r2SCAN meta-GGA gives the (103) surface of Ti3MoIr [I4mm] a surface energy per unit area of 2.4 J/m2.

DFT (PBEsol) gives a (101)-oriented Al<sub>4</sub>Ba surface [No. 139] a surface energy per unit area of 0.9 J/m2.

r²SCAN+rVV10 gives a (100)-oriented Ga<sub>2</sub>CuTi surface [No. 123] a surface energy per unit area of 2.0 J/m2.

r²SCAN+rVV10 gives the (101) surface of Y2ReC2 [Pnma] a surface energy per unit area of 1.9 J/m2.

r²SCAN+rVV10 gives the (210) surface of CaRhBi [Pnma] a surface energy per unit area of 1.0 J/m2.

r2SCAN meta-GGA gives a (0001)-oriented Fe<sub>3</sub>Ge<sub>2</sub> surface [No. 166] a surface energy per unit area of 1.4 J/m2.

r2SCAN meta-GGA gives a (101)-oriented chalcopyrite zinc tin arsenide surface a surface energy per unit area of 0.7 J/m2.

r2SCAN meta-GGA predicts that the (10-1) surface of Y4C5 [P2/m] has a surface energy per unit area of 1.2 J/m2.

r²SCAN+rVV10 gives a (100)-oriented AuSb surface [No. 225] a surface energy per unit area of 0.7 J/m2.

r2SCAN meta-GGA gives a (10-10)-oriented NiCoSb<sub>2</sub> surface [No. 164] a surface energy per unit area of 1.0 J/m2.

r²SCAN+rVV10 gives a (001)-oriented Zr<sub>24</sub>P<sub>8</sub>H surface [No. 3] a surface energy per unit area of 2.1 J/m2.

r2SCAN meta-GGA gives the (010) surface of CdCrO4 [Cmcm] (no spin) a surface energy per unit area of 0.5 J/m2.